At the r2SCAN level, LiH2C5O4 in P-1 shows a mean Bader charge on lithium atoms of 0.91 e, a mean Bader charge on hydrogen atoms of 0.39 e, a mean Bader charge on carbon atoms of 0.69 e and a mean Bader charge on oxygen atoms of -1.28 e. At the r2SCAN level, LaMn2B6 in Immm shows a ρλ product along the least favorable axis of 29.8 ×10⁻¹⁶ Ω m². According to r2SCAN, rhombohedral ordered ZnSe₀.₅S₀.₅ in No. 160 has a hole effective mass in the ab plane of 0.46 m₀ and a hole effective mass along the c axis of 2.0 m₀. At the r2SCAN level, monoclinic BaCa₂Pd₂ in No. 12 shows a plasma frequency ω_p of 2.93 eV, a r.m.s. Fermi speed of 4.57 ×10⁵ m/s, a product of electrical resistivity ρ and carrier mean free path λ of 28.2 ×10⁻¹⁶ Ω m², a smallest intraband plasma frequency of 2.81 eV, a largest intraband plasma frequency of 3.11 eV and a product of resistivity and electron mean free path along the most favourable axis of 25.0 ×10⁻¹⁶ Ω m². At the r2SCAN+rVV10 shifted to the HSE06 gap level, orthorhombic SrS₃ in No. 41 shows a calculated absorption threshold measured from the band-gap energy of 0.43 eV, a direct absorption onset at α = 10 μm⁻¹ of 3.36 eV, a direct-transition absorption coefficient α(589 nm) of 0.42 per μm and an ideal solar cell efficiency for a 0.5 μm thick absorber with direct absorption only of 14.1 %. According to r2SCAN, monoclinic Ba₂Sn₂Ge in No. 12 has a mean Bader atomic volume of barium of 31.1 Å³, a mean Bader atomic volume of tin of 39.9 Å³ and a mean Bader atomic volume of germanium of 29.5 Å³. According to r2SCAN+rVV10, cubic Cs₂AgCmBr₆ in No. 225 has a Cm spin moment magnitude (with SOC) of 6.55 μB. At the r2SCAN level, tetragonal Ca₂Ag₃GaGe₄ in No. 115 shows an Ag–Ge nearest-neighbor distance of 2.52 angstrom, a Ga–Ge nearest-neighbor distance of 2.64 angstrom and a Ca–Ag nearest-neighbor distance of 3.23 angstrom. According to r2SCAN, cubic BaAl₂ in No. 227 has a volume-normalised absorption cross-section of a small spherical particle in water over 400–700 nm of 17 μm²/μm³ and a volume-normalised absorption cross-section of a small spherical particle in water over 700–1350 nm of 4.6 μm²/μm³. At the r2SCAN level, tetragonal LuNiBC in No. 129 shows a modulus of rigidity (G) of 106 GPa, a Young's modulus E of 264 GPa, a Poisson's coefficient ν of 0.25, a mass density of 9.38 g/cc, an inverse volume compressibility of 178 GPa and an A_U of 0.21. At the r2SCAN+U level, monoclinic Ba₂CuFe₂F₁₄ in No. 15 shows a copper site moment of -1.16 μB and an iron site moment of 3.64 μB. At the r2SCAN level, orthorhombic Ta₆WMo₅ in No. 71 shows a bandwidth of hyperbolic dispersion of 0.00 eV and an avg. Im ε_inter for λ from 800 to 2500 nm of 29.